{"formula": "In2SnO5", "sg": "Cmcm", "case": "(001) face, d_slab = 10.5 Å", "xc": "r²SCAN+rVV10", "surface energy γ [J/m^2]": 1.3}
{"formula": "Sc5MoN6", "sg": "C2/m", "case": "(010) surface, 4.7 Å film", "xc": "HSE12s", "remark": "doubtful: it includes the strain energy of another functional's geometry", "surface energy γ [J/m^2]": 3.1}
{"formula": "GaAl3P2As2", "sg": "P3m1", "case": "(11-20) surface, 3.9 Å film", "xc": "r²SCAN+rVV10", "surface energy γ [J/m^2]": 0.8}
{"formula": "MgSc3Ni2", "sg": "P4/mmm", "case": "(110) surface, 4.4 Å film", "xc": "DFT (LDA)", "remark": "doubtful: it includes the strain energy of another functional's geometry", "surface energy γ [J/m^2]": 1.3}